Computed values

Q: What does HISS give for an O vacancy near the interface of amorphous HfO2 on monolayer MoS2 (within a-HfO2, 2.2 Å beyond interface 2, first shell of 3 Hf) (remark: one site in one model; shallow levels aren't counted; a lower structure may be missing)?
A: The stable charge across the gap of monolayer MoS2 is 2 e.

Task: estimate the r²SCAN+rVV10 result for a missing oxygen atom with 2 added hydrogen atoms near the monolayer-MoS2/amorphous-SiO2 interface (at a depth of 1.8 Å in amorphous SiO2 from interface 1) (remark: one site in one model; shallow levels aren't counted).
Answer: stable charge across the gap of monolayer MoS2 0.00 e